DFT results

The reaction H* + H* → H2(g) (recombinative desorption) at neighbouring atoms of two dimers in one row (Si-H and Si-H) on H/Si(001)-(2×1) with ε∥ = +1.5% (2.44 nm² supercell) was studied in r2SCAN+rVV10 (remark: this method missed its lab check on barriers), where its activation barrier equals 2.34 eV, its reverse barrier (from the adsorbed products) equals 0.10 eV and its overall barrier (largest rise from any state to a later one, desorption included) equals 2.34 eV.
Pt2Ga3 in P-3m1 (r2SCAN structure) was studied in LAK, where its product ρλ of resistivity and mean free path (constant mean free path, along a) equals 14.2 ×10⁻¹⁶ Ω m², its product ρλ of resistivity and mean free path (constant mean free path, along c) equals 28.1 ×10⁻¹⁶ Ω m² and its product ρλ of resistivity and mean free path (constant mean free path, from the conductivity's mean over directions) equals 17.0 ×10⁻¹⁶ Ω m².